* diamond cubic Si (space group Fd-3m), interstitial H, charge 0, spin 1/2, about D3d symmetry, nucleus: Si with 4 Si at 2.36 Å, 6.64 Å from the atom with the most spin, mean of 2 alike: DFT-HSE06 (remark: this charge is never the stable one; probably depends on the cell's size; the isotropic part lacks core polarization) ²⁹Si a$_{iso}$ -6.77 MHz, A$_{dip}$(²⁹Si) (A∥ = A$_{iso}$ + 2A_dip) -0.04 MHz
* gaseous GeCl3(OMe), name: trichloro(methoxy)germane: ωB97M-V//ωB97X-D3(BJ) energy change on structural relaxation of the cation after vertical ionization -0.78 eV, energy of the relaxed anion relative to the anion at the neutral geometry -1.50 eV
* bixbyite In2O3 (space group Ia-3), Ti on In's site next to interstitial O, charge 0, spin 1/2, on the In site with 6 O at a mean 2.19 Å, about C1 symmetry, nucleus: In with 6 O at 2.12 to 2.20 Å, 3.76 Å from the atom with the most spin: DD-PBE0 on HSE06 geometries (remark: this charge is never the stable one) C$_Q$(¹¹⁵In) 125 MHz, ∫(ρ↑ − ρ↓) dV over the atom's Voronoi cell 0.000 electrons
* process SbOBr(g) + e⁻ → SbO(g) + Br⁺(g) + 2e⁻: PBE0-D3(BJ)//ωB97X-D3(BJ) (remark: not checked against measurements) thermochemical threshold E$_{th}$(0 K) 14.67 eV
* isolated neutral Ca–La diatomic system, lowest-lying state found, measured from the free-atom dissociation limit: scalar-relativistic Hartree-Fock (remark: not checked against measurements) interaction potential at an internuclear distance of 2 Å 7.425 eV, interaction potential at an internuclear distance of 2.2 Å 4.108 eV, interaction potential at an internuclear distance of 2.4 Å 2.370 eV, interaction potential at an internuclear distance of 2.6 Å 1.398 eV, interaction potential at an internuclear distance of 2.8 Å 0.749 eV
* a-In–Ga–Zn–O with cation ratio In:Ga:Zn = 5:1:3, O atom (bonded to 2 In and 1 Zn; 3.91 Å from the defect) at interstitial H (charge -1; as H on metal; nearest metals In at 2.0 Å, In at 2.0 Å, Zn at 2.4 Å, Zn at 2.8 Å and In at 3.6 Å): HSE06 on r2SCAN geometries (remark: such values missed their lab check; a learned potential made the glass; usually not the lowest form at this charge) ¹⁷O quadrupole coupling constant (C_Q) 4.01 MHz
* the gas-phase dissociative electron attachment e⁻ + HOCH2CH2OH → HOCH2CH2O + H⁻, parent molecule: ethylene glycol: CCSD(T)//ωB97X-D3(BJ) (remark: not checked against measurements) thermochemical threshold E$_{th}$(0 K) 3.76 eV
* a-In–Ga–Zn–O with cation ratio In:Ga:Zn = 1:3:2, O atom (bonded to 1 Ga and 2 Zn at 1.79 to 2.01 Å), quenched structure 1, no defects: r2SCAN with semicore states (remark: such values missed their lab check; a learned potential made the glass) ¹⁷O quadrupole coupling constant (C_Q) 3.49 MHz